DFT results

| formula | space group | theory | calculated bandgap energy [eV] |
|---|---|---|---|
| monoclinic AgCu2TeSe | No. 11 | DFT-HSE06 | 0.00 |
| trigonal ordered Cs0.5K0.5B4O6F | No. 150 | DFT-r2SCAN | 6.97 |